Simulation summary

compound & space group & case & method & remark & result \\
\hline
hexagonal Sc4InC2S & P-6m2, hexagonal & neutral S_In, 32-atom cell & r²SCAN+rVV10 & - & density of states within about 0.4 eV of the Fermi level 0.239 states/eV per atom \\
orthorhombic Ti3ZnO & Cmcm, orthorhombic & neutral v_Ti (site 2 of 2), 30-atom cell & HSE & - & density of states within about 0.4 eV of the Fermi level 0.458 states/eV per atom \\
tetragonal Mg4PtCu & I422, tetragonal & - & GGA-PBEsol & - & density of states within about 0.4 eV of the Fermi level 0.397 states/eV per atom \\
rhombohedral Nb2Co3Cu & R-3m, rhombohedral & neutral v_Co, 24-atom cell & r²SCAN & doubtful: the cells may be in different spin or electronic states, so their differences needn't come from the stated change & density of states within about 0.4 eV of the Fermi level 0.987 states/eV per atom; net spin moment of the cell 20.52 μB \\
rhombohedral V3N2 & R-3c, rhombohedral & - & AM05 & - & density of states within about 0.4 eV of the Fermi level 0.715 states/eV per atom \\
trigonal MnFe5Ge3 & P-31m, trigonal & Co_Mn (8-fold site), 1 in 4 & r²SCAN & - & density of states within about 0.4 eV of the Fermi level 0.608 states/eV per atom; spin polarisation near the Fermi level -41.66 %; net spin moment of the cell 57.35 μB; largest spin moment on one atom 3.391 μB \\
tetragonal HfNi2Si2 & I4/mmm, tetragonal & Pb_Ni, 10% Pb & mBEEF & - & density of states within about 0.4 eV of the Fermi level 0.387 states/eV per atom \\
tetragonal NbRh & P4/mmm, tetragonal & - & HSE & - & density of states within about 0.4 eV of the Fermi level 0.690 states/eV per atom \\
B2 nickel monoaluminide & Pm-3m, cubic & - & BEEF-vdW & - & density of states within about 0.4 eV of the Fermi level 0.451 states/eV per atom \\
MgTa3Fe8 & Cm & neutral O interstitial, 36-atom cell & GGA-PBEsol & doubtful: the cell isn't fully relaxed & density of states within about 0.4 eV of the Fermi level 1.013 states/eV per atom; spin polarisation near the Fermi level -10.30 %; net spin moment of the cell 31.22 μB; largest spin moment on one atom 1.675 μB \\
tetragonal Pt3Ni2Al3 & P4mm, tetragonal & - & vdW-DF-C09 & - & density of states within about 0.4 eV of the Fermi level 0.513 states/eV per atom \\
orthorhombic PdIn3 & Cmcm, orthorhombic & - & GGA-PBEsol & - & density of states within about 0.4 eV of the Fermi level 0.334 states/eV per atom \\
W & Pm-3n & La substituting for W (14-fold site), 1 in 32 & SCAN & - & density of states within about 0.4 eV of the Fermi level 0.495 states/eV per atom \\
triclinic Ir6Pt4NiPd & P-1, triclinic & - & GGA-PBEsol & - & density of states within about 0.4 eV of the Fermi level 1.278 states/eV per atom; shear modulus (Hill average) 149.9 GPa; Young's modulus (Hill average) 389.3 GPa; highest zone-centre vibration of the computed cell 230.1 cm⁻¹; energy of mixing from Ir3Pt2Ni and Ir3Pt2Pd in the C2/m structure 2.364 meV/atom; Poisson's ratio (Hill average) 0.298 \\
TiMo6Co & C2/m & neutral Ti-on-Mo antisite (next to 2 Co, 10 Mo and 2 Ti), 24-atom cell & r²SCAN & - & density of states within about 0.4 eV of the Fermi level 0.732 states/eV per atom; spin polarisation near the Fermi level 10.82 %; net spin moment of the cell 6.369 μB; largest spin moment on one atom 1.869 μB \\
monoclinic Mg2Au3Ag4 & C2/m, monoclinic & - & mBEEF & - & density of states within about 0.4 eV of the Fermi level 0.263 states/eV per atom \\